DFT results

HfGe2 (Cmcm), +1.5% biaxial strain in the (001) plane by r²SCAN → lowest optical phonon at the zone centre (negative if imaginary) 70.43 cm⁻¹
CaPt2B2C (I4/mmm) by PET-OMat-S (machine-learned potential) → lowest optical phonon at the zone centre (negative if imaginary) 88.75 cm⁻¹
MoSi2-type Au2Al (I4/mmm) by r²SCAN → lowest optical phonon at the zone centre (negative if imaginary) 86.76 cm⁻¹
BaSrZn3O5 (Amm2) by SevenNet-0 (machine-learned potential) → lowest optical phonon at the zone centre (negative if imaginary) -100.1 cm⁻¹
In3AlP2As2 (Amm2), +1.5% uniaxial strain along [001] by PET-OMAD-S (machine-learned potential) → lowest optical phonon at the zone centre (negative if imaginary) 43.41 cm⁻¹
Zr5Cr (P4/mmm) by GGA-PBEsol → lowest optical phonon at the zone centre (negative if imaginary) 60.00 cm⁻¹
Sr4As2O (I4mm) by r²SCAN → lowest optical phonon at the zone centre (negative if imaginary) 50.74 cm⁻¹, mean electronic relative permittivity 6.704, long-wavelength refractive index (mean over directions) 2.589
KNaMg2As2 (P4mm) by PET-OMat-S (machine-learned potential) → lowest optical phonon at the zone centre (negative if imaginary) 79.48 cm⁻¹